Calculated properties

According to GLLB-SC, monoclinic Cd2Pb2SSe3 (space group Pm) (remark: doubtful) has an electron band mass of 0.22 m0.
According to MVS, Be2CuInS4 (space group I-42m) has an electron band mass of 0.34 m0.
At the PBEsol+D3(BJ)-ATM level, tetragonal Mg2Rb2H4ClF (space group I4/mmm) shows an electron band mass of 0.38 m0.
According to AK13, MgGa2S2Te2 (space group C2) has an electron band mass of 0.54 m0.